Simulation summary

Task: estimate the r2SCAN+rVV10 result for BiCs3Te3 [R3m, rhombohedral].
Answer: electron effective mass m* 0.51 m0

Task: estimate the optPBE-vdW result for the W_Hf defect in HfN5Ti2V2 [I4/mmm, tetragonal] (1 in 5) (remark: doubtful: the cells may differ in a second way, such as a distortion that only some of them made, so their differences needn't come from the stated change).
Answer: DOS near E_F (about ±0.4 eV) 0.519 states/eV per atom